Simulation summary

## reaction [In(H$_2$O)$_6$]³⁺ + C$_7$H$_5$O$_2$⁻ ⇌ [In(C$_7$H$_5$O$_2$)(H$_2$O)$_5$]²⁺ + H$_2$O in aqueous solution, ligand, in any protonation state: benzoate
r2SCAN-D4/SMD//B3LYP-D4 with 12 explicit outer waters results
remark: the same calculation in ωB97M-V/SMD missed its lab check; the method's mean absolute error on like measurements is 1.9 log units
lg K for complex formation at 25 °C: 5.3

## F⁻ coordination to aqueous [GaF(H$_2$O)$_5$]²⁺ forming [GaF$_2$(H$_2$O)$_4$]⁺ and releasing H$_2$O
DLPNO-CCSD(T)/CBS//B3LYP-D4 plus ωB97M-V/SMD solvation with no outer waters results
remark: the same calculation in ωB97M-V/SMD missed its lab check; the method's mean absolute error on like measurements is 9.5 log units
lg K for complex formation at 25 °C: 24.6

## reaction [Sr(H$_2$O)$_9$]²⁺ + C$_3$H$_2$O$_4$²⁻ ⇌ [Sr(C$_3$H$_2$O$_4$)(H$_2$O)$_6$] + 3 H$_2$O in aqueous solution, ligand, in any protonation state: malonate
ωB97M-V/C-PCM//B3LYP-D4 with no outer waters results
remark: the same calculation in ωB97M-V/SMD missed its lab check
lg K for complex formation at 25 °C: 11.1

## reaction [Ru(H$_2$O)$_6$]³⁺ + CHN$_4$⁻ ⇌ [Ru(CH$_2$N$_4$)(OH)(H$_2$O)$_4$]²⁺ + H$_2$O in aqueous solution, ligand, in any protonation state: tetrazolate
r2SCAN-D4/SMD//B3LYP-D4 with no outer waters results
remark: the same calculation in ωB97M-V/SMD missed its lab check; the method's mean absolute error on like measurements is 8.8 log units
lg K for complex formation at 25 °C: 23.8

## binding of C$_2$O$_4$²⁻ to [La(H$_2$O)$_9$]³⁺ in water to give [La(C$_2$O$_4$)(H$_2$O)$_6$]⁺ and 3 H$_2$O, ligand, in any protonation state: oxalate
ωB97M-V/SMD//B3LYP-D4 with 12 explicit outer waters results
remark: this method missed its lab check; the method's mean absolute error on like measurements is 1.8 log units
lg K for complex formation at 25 °C: 6.4
Δ$_r$G° at 25 °C: -36.6 kJ/mol

## Cl⁻ coordination to aqueous [Pd(H$_2$O)$_4$]²⁺ forming [PdCl(H$_2$O)$_3$]⁺ and releasing H$_2$O
ωB97M-V/C-PCM//B3LYP-D4 with no outer waters results
remark: the same calculation in ωB97M-V/SMD missed its lab check
lg K for complex formation at 25 °C: 17.5

## aqueous complexation reaction [NiCl(H$_2$O)$_5$]⁺ + Cl⁻ = [NiCl$_2$(H$_2$O)$_4$]⁰ + H$_2$O
ωB97M-V/SMD//B3LYP-D4 with no outer waters results
remark: this method missed its lab check; the method's mean absolute error on like measurements is 8.1 log units
lg K for complex formation at 25 °C: 5.3
Δ$_r$G° at 25 °C: -30.2 kJ/mol

## reaction [Fe(H$_2$O)$_6$]³⁺ + C$_3$H$_6$NO$_2$⁻ ⇌ [Fe(C$_3$H$_7$NO$_2$)(OH)(H$_2$O)$_4$]²⁺ + H$_2$O in aqueous solution, ligand, in any protonation state: β-alaninate
PBE0-D3(BJ)/SMD//B3LYP-D4 with no outer waters results
remark: the same calculation in ωB97M-V/SMD missed its lab check; the method's mean absolute error on like measurements is 8.8 log units
lg K for complex formation at 25 °C: 26.6

## [Al(H2O)6]3+ + Cl- = [AlCl(H2O)5]2+ + H2O (aqueous)
r2SCAN-D4/SMD//B3LYP-D4 with 12 explicit outer waters results
remark: the same calculation in ωB97M-V/SMD missed its lab check; the method's mean absolute error on like measurements is 1.9 log units
lg K for complex formation at 25 °C: -5.3

## [ZrCl(H$_2$O)$_7$]³⁺(aq) + Cl⁻(aq) ⇌ [ZrCl$_2$(H$_2$O)$_6$]²⁺(aq) + H$_2$O
DLPNO-CCSD(T)/CBS//B3LYP-D4 plus ωB97M-V/SMD solvation with no outer waters results
remark: the same calculation in ωB97M-V/SMD missed its lab check; the method's mean absolute error on like measurements is 9.5 log units
lg K for complex formation at 25 °C: 11.2

## reaction of [Pt(H$_2$O)$_4$]²⁺ with C$_6$H$_4$N$_3$⁻ in water to give [Pt(C$_6$H$_5$N$_3$)(OH)(H$_2$O)$_2$]⁺ and H$_2$O, ligand, in any protonation state: benzotriazole
r2SCAN-D4/SMD//B3LYP-D4 with 12 explicit outer waters results
remark: the same calculation in ωB97M-V/SMD missed its lab check; the method's mean absolute error on like measurements is 1.9 log units
lg K for complex formation at 25 °C: 15.5

## reaction of [Pd(H$_2$O)$_4$]²⁺ with C$_2$H$_3$O$_2$⁻ in water to give [Pd(C$_2$H$_3$O$_2$)(H$_2$O)$_3$]⁺ and H$_2$O, ligand, in any protonation state: acetate
ωB97M-V/SMD//B3LYP-D4 with 12 explicit outer waters results
remark: this method missed its lab check; the method's mean absolute error on like measurements is 1.8 log units; a structure keeps a stray imaginary mode
lg K for complex formation at 25 °C: 5.8
Δ$_r$G° at 25 °C: -33.2 kJ/mol

## [Cu(H$_2$O)$_4$]⁺(aq) + C$_2$H$_2$N$_3$⁻(aq) ⇌ [Cu(C$_2$H$_2$N$_3$)(H$_2$O)](aq) + 3 H$_2$O, ligand, in any protonation state: 1,2,3-triazole
ωB97M-V/SMD//B3LYP-D4 with no outer waters results
remark: this method missed its lab check; the method's mean absolute error on like measurements is 8.1 log units
lg K for complex formation at 25 °C: 12.4
Δ$_r$G° at 25 °C: -70.9 kJ/mol

## complexation reaction [YF$_3$(H$_2$O)$_4$] + F⁻ ⇌ [YF$_4$(H$_2$O)$_3$]⁻ + H$_2$O in aqueous solution
ωB97M-V/C-PCM//B3LYP-D4 with no outer waters results
remark: the same calculation in ωB97M-V/SMD missed its lab check
lg K for complex formation at 25 °C: 12.4

## displacement of H$_2$O from [Ga(H$_2$O)$_6$]³⁺ by NH$_2$OH to form [Ga(NH$_2$OH)(H$_2$O)$_5$]³⁺ in aqueous solution, ligand, in any protonation state: hydroxylamine
LC-ωPBE-D3(BJ)/SMD//B3LYP-D4 with no outer waters results
remark: the same calculation in ωB97M-V/SMD missed its lab check; the method's mean absolute error on like measurements is 8.8 log units
lg K for complex formation at 25 °C: 6.3

## [Sn(H$_2$O)$_5$]²⁺(aq) + C$_2$H$_7$NO(aq) ⇌ [Sn(C$_2$H$_8$NO)(OH)(H$_2$O)$_3$]²⁺(aq) + H$_2$O, ligand, in any protonation state: ethanolamine
ωB97M-V/C-PCM//B3LYP-D4 with no outer waters results
remark: the same calculation in ωB97M-V/SMD missed its lab check
lg K for complex formation at 25 °C: 11.2

## complex-formation step [Cu(H$_2$O)$_4$]⁺ + NCS⁻ → [Cu(NCS)(H$_2$O)$_3$] + H$_2$O in aqueous medium, ligand, in any protonation state: thiocyanate
PBE0-D3(BJ)/SMD//B3LYP-D4 with 12 explicit outer waters results
remark: the same calculation in ωB97M-V/SMD missed its lab check; the method's mean absolute error on like measurements is 2.2 log units
lg K for complex formation at 25 °C: 6.4

## the aqueous equilibrium [Fe(NH3)(H2O)5]²⁺ + NH3 ⇌ [Fe(NH3)2(H2O)4]²⁺ + H2O
PBE0-D3(BJ)/SMD//B3LYP-D4 with no outer waters results
remark: the same calculation in ωB97M-V/SMD missed its lab check; the method's mean absolute error on like measurements is 8.8 log units
lg K for complex formation at 25 °C: 3.9

## [CeF3(H2O)5]+ + F- = [CeF4(H2O)4] + H2O (aqueous)
LC-ωPBE-D3(BJ)/SMD//B3LYP-D4 with no outer waters results
remark: the same calculation in ωB97M-V/SMD missed its lab check; the method's mean absolute error on like measurements is 8.8 log units
lg K for complex formation at 25 °C: 17.6

## the aqueous equilibrium [Ga(C2H7NO)(H2O)4]³⁺ + C2H7NO ⇌ [Ga(C2H7NO)(C2H8NO)(OH)(H2O)2]³⁺ + H2O, ligand, in any protonation state: ethanolamine
PBE0-D3(BJ)/SMD//B3LYP-D4 with no outer waters results
remark: the same calculation in ωB97M-V/SMD missed its lab check; the method's mean absolute error on like measurements is 8.8 log units
lg K for complex formation at 25 °C: 10.2

## the aqueous equilibrium [PbCl(H2O)3]⁺ + Cl⁻ ⇌ [PbCl2(H2O)] + 2 H2O
LC-ωPBE-D3(BJ)/SMD//B3LYP-D4 with no outer waters results
remark: the same calculation in ωB97M-V/SMD missed its lab check; the method's mean absolute error on like measurements is 8.8 log units
lg K for complex formation at 25 °C: 9.4

## aqueous equilibrium [LaF5]²⁻ + F⁻ ⇌ [LaF6]³⁻
ωB97M-V/C-PCM//B3LYP-D4 with no outer waters results
remark: the same calculation in ωB97M-V/SMD missed its lab check
lg K for complex formation at 25 °C: 9.5

## displacement of H$_2$O from [Au(H$_2$O)$_4$]³⁺ by C$_2$H$_7$NO to form [Au(C$_2$H$_7$NO)(H$_2$O)$_3$]³⁺ in aqueous solution, ligand, in any protonation state: ethanolamine
ωB97M-V/SMD//B3LYP-D4 with 12 explicit outer waters results
remark: this method missed its lab check; the method's mean absolute error on like measurements is 1.8 log units
lg K for complex formation at 25 °C: 14.4
Δ$_r$G° at 25 °C: -82.2 kJ/mol

## complexation reaction [VF$_3$(H$_2$O)$_3$] + F⁻ ⇌ [VF$_4$(H$_2$O)$_2$]⁻ + H$_2$O in aqueous solution
r2SCAN-D4/SMD//B3LYP-D4 with no outer waters results
remark: the same calculation in ωB97M-V/SMD missed its lab check; the method's mean absolute error on like measurements is 8.8 log units
lg K for complex formation at 25 °C: 13.7